Simulation summary

- surface-hydroxylated m-HfO$_2$($\bar{1}$11) (2.3 OH_t and 2.3 OH_br per nm²), Cl atom (bonded to Ga) of intact adsorbed GaCl3, coverage = 0.76/nm2: HSE06 ΔSCF on r2SCAN+rVV10 geometries (remark: its lab check passed, but had no case like this) Cl 2p3/2 BE (vs. E$_{vac}$ of the adsorbate-free surface, one-point calibration to experiment) 204.02 eV